Computed values

When O-vacancy defect near the interface of an amorphous SiO₂ film on amorphous InGaZnO₄ (model #2) (1.8 Å into the amorphous SiO2 from interface 1, total charge 0, reaction: among the atoms of Si-Si + NH3, a step that breaks Si-H and N-H and forms Si-H and N-H) is calculated with DFT-r2SCAN (remark: one path at one site in one model; only one step of a longer route, starting from an intermediate; not checked against measurements), the ΔEIS vs. neutral site + NH₃(g) is -2.25 eV and the final-state energy relative to the isolated neutral site and gas-phase NH₃ is -2.25 eV.